1. amorphous InGaZnO4, In atom (with a share of the trapped electrons; neighbours O at 2.11, 2.26, 2.26 and 2.30 Å; nearest metal Zn at 2.55 Å; 1.87 Å from the defect) at an O vacancy holding one H (charge -1; as H on metal; the missing O was bonded to 3 In and 1 Zn; nearest metals Zn at 1.6 Å, In at 1.9 Å, In at 2.4 Å, In at 2.4 Å and Ga at 3.5 Å): DFT (r2SCAN) (remark: such values missed their lab check, which had only other elements; a learned potential made the glass; metals trap two of the electrons, and in HSE06 such forms are almost never as stable as charge +1) ¹¹⁵In quadrupolar coupling constant C_Q -350 MHz, electric field gradient asymmetry parameter 0.22
2. a-InGaZnO (In:Ga:Zn = 4:2:3), In atom (bonded to 5 O at 2.05 to 2.25 Å) (the lower in coupling of 2 such), quenched sample no. 6, free of defects: r²SCAN with semicore states (remark: such values missed their lab check, which had only other elements; a learned potential made the glass) ¹¹⁵In quadrupolar coupling constant C_Q 158 MHz